Computed values

beta-white P, at a pressure of 1.5 GPa by DD-r2SCANH → theoretical minimum direct energy gap 3.719 eV [experiment: P (fibrous red phosphorus, P-1) at ambient pressure: band gap 1.9 eV]